Ag3CuI4 [P-43m] by PBE → harmonic average of the effective mass of holes over crystal directions 0.486 m_e, CuI–AgI mixing energy (F-43m endmembers as reference) 4.678 meV atom⁻¹, shear modulus (VRH average) 7.46 GPa, Hill Young's modulus E_H 20.56 GPa, largest normal-mode wavenumber at the simulation cell's Brillouin-zone center 142.0 cm^-1, Poisson's ratio from the Hill-averaged bulk and shear moduli 0.379